formula & space group & functional & result \\
\hline
RhS$_2$Br$_{12}$ & R$\bar{3}$m, no. 166 & r2SCAN+rVV10 & interband ε2 (0.5 eV) 5.3; interband ε2 (0.75 eV) 2.6; interband ε2 (1 eV) 2.0; interband ε2 (1.25 eV) 0.40; interband ε2 (1.5 eV) 0.65; interband ε2 (2 eV) 1.7 \\
Ba$_4$Al$_3$Si$_5$ & P$\bar{6}$m2, no. 187 & r2SCAN & interband ε2 (3 eV) 12; interband ε2 (5 eV) 8.0 \\
Zr$_4$Ga$_2$Al$_9$Si & Pmmm, no. 47 & r2SCAN & interband ε2 (3 eV) 20; interband ε2 (5 eV) 13 \\
Er$_4$Rh$_7$Ge$_6$ & Im$\bar{3}$m, no. 229 & r2SCAN & interband ε2 (0.5 eV) 53; interband ε2 (0.75 eV) 29; interband ε2 (1 eV) 16; interband ε2 (1.25 eV) 15; interband ε2 (1.5 eV) 20; interband ε2 (2 eV) 29 \\
Pr4Pd10In21 & C2/m & r2SCAN & interband ε2 (3 eV) 14; interband ε2 (5 eV) 6.5 \\
Sr3In2Ga4 & C2/m & r2SCAN & interband ε2 (3 eV) 14; interband ε2 (5 eV) 5.5 \\
Zr$_5$In & P$\bar{6}$2m, no. 189 & r2SCAN & interband ε2 (3 eV) 15; interband ε2 (5 eV) 7.7 \\
Au$_2$CuGa & Amm2, no. 38 & r2SCAN & interband ε2 (0.5 eV) 50; interband ε2 (0.75 eV) 38; interband ε2 (1 eV) 25; interband ε2 (1.25 eV) 25; interband ε2 (1.5 eV) 30; interband ε2 (2 eV) 16 \\
TiMoAl$_6$ & P4/mmm, no. 123 & r2SCAN & interband ε2 (3 eV) 24; interband ε2 (5 eV) 18 \\
YRhAl & Pnma & r2SCAN & interband ε2 (0.5 eV) 53; interband ε2 (0.75 eV) 41; interband ε2 (1 eV) 41; interband ε2 (1.25 eV) 32; interband ε2 (1.5 eV) 26; interband ε2 (2 eV) 14 \\
RhPdGe$_2$ & P2$_1$/m, no. 11 & r2SCAN & interband ε2 (0.5 eV) 29; interband ε2 (0.75 eV) 18; interband ε2 (1 eV) 21; interband ε2 (1.25 eV) 24; interband ε2 (1.5 eV) 24; interband ε2 (2 eV) 20 \\
CaNi6P4 & P-6m2 & r2SCAN & interband ε2 (0.5 eV) 89; interband ε2 (0.75 eV) 48; interband ε2 (1 eV) 34; interband ε2 (1.25 eV) 22; interband ε2 (1.5 eV) 17; interband ε2 (2 eV) 13 \\
Mg$_3$Rh$_2$Ga$_2$ & R$\bar{3}$m, no. 166 & r2SCAN & interband ε2 (3 eV) 11; interband ε2 (5 eV) 7.1 \\
Ba2Au3Sn4Sb & P-4m2 & r2SCAN & interband ε2 (0.5 eV) 68; interband ε2 (0.75 eV) 32; interband ε2 (1 eV) 30; interband ε2 (1.25 eV) 27; interband ε2 (1.5 eV) 26; interband ε2 (2 eV) 19 \\
Sr$_3$In$_2$Sn$_2$ & Immm, no. 71 & r2SCAN & interband ε2 (3 eV) 12; interband ε2 (5 eV) 5.1 \\
Sr$_2$C$_2$At & C2/c, no. 15 & r2SCAN+rVV10 & interband ε2 (3 eV) 1.4; interband ε2 (5 eV) 2.9 \\
ordered CaGa$_{0.5}$Al$_{0.5}$ & P4/mmm, no. 123 & r2SCAN & interband ε2 (0.5 eV) 6.5; interband ε2 (0.75 eV) 8.3; interband ε2 (1 eV) 7.2; interband ε2 (1.25 eV) 12; interband ε2 (1.5 eV) 19; interband ε2 (2 eV) 13 \\
YSc$_5$S$_6$ & C2/m, no. 12 & r2SCAN & interband ε2 (3 eV) 1.0; interband ε2 (5 eV) 4.5 \\
Ba$_4$Cu$_3$Al & Pmm2, no. 25 & r2SCAN & interband ε2 (0.5 eV) 49; interband ε2 (0.75 eV) 28; interband ε2 (1 eV) 19; interband ε2 (1.25 eV) 16; interband ε2 (1.5 eV) 16; interband ε2 (2 eV) 14 \\
Ba$_2$Ga$_5$Sn$_3$ & P$\bar{4}$m2, no. 115 & r2SCAN & interband ε2 (0.5 eV) 54; interband ε2 (0.75 eV) 36; interband ε2 (1 eV) 26; interband ε2 (1.25 eV) 23; interband ε2 (1.5 eV) 22; interband ε2 (2 eV) 31 \\
PdAs2 & Pa-3 & r2SCAN & interband ε2 (3 eV) 26; interband ε2 (5 eV) 8.7 \\
Fr$_2$YbF$_4$ & I4/mmm, no. 139 & r2SCAN & interband ε2 (3 eV) 0.77; interband ε2 (5 eV) 0.08 \\
Y$_5$RhAu$_2$ & Pbam, no. 55 & r2SCAN & interband ε2 (3 eV) 8.5; interband ε2 (5 eV) 7.1 \\
Yb2CdPb & Fm-3m & r2SCAN & interband ε2 (3 eV) 11; interband ε2 (5 eV) 3.4 \\